initially clean Pt(111) after adsorption of 11.2 I atoms per nm², removal of one surface atom as PtI3(g), 0.80 nm² supercell by RPBE//r2SCAN+rVV10 (remark: not checked against measurements; a rebuilt layer, which a real surface needn't reach; an upper bound) => removal energy (at the easiest site found, with any ligands taken from the surface) 1.01 eV
the gas-phase dissociative electron attachment e⁻ + InMe(acac) → In(acac)⁻ + CH3, acac: acetylacetonato by B2GP-PLYP-D3(BJ)//ωB97X-D3(BJ) (remark: not checked against measurements) => thermochemical threshold energy at 0 K 0.68 eV
In2O3(111) (bixbyite, fluorinated, bridging F at 3.4 nm⁻²), surface In atom (bonded to 5 O; 1.2 Å below the surface's top heavy atom; one of 3 alike) by r2SCAN ΔSCF on r2SCAN+rVV10 geometries (remark: its lab check passed, but had no case like this) => core-level In 3d5/2 binding-energy shift (relative to the substrate's own line) 0.16 eV, initial-state part of the In 3d5/2 shift (relative to the substrate's own line) 0.06 eV, final-state (screening) part of the In 3d5/2 shift (relative to the substrate's own line) 0.10 eV
interstitial-type O defect near the boundary of non-crystalline Al2O3 on non-crystalline InGaZn4O7, 0.3 Å into the amorphous Al2O3 from interface 2, bonded to 1 Al + 1 O at charge 0, bonded to 2 Al + 1 Ga at charge -2 by HISS (remark: one site in one model; shallow levels aren't counted) => stable charge with the Fermi level at the VBM of amorphous InGaZn4O7 0.00 e, stable charge with the Fermi level at the CBM of amorphous InGaZn4O7 -2 e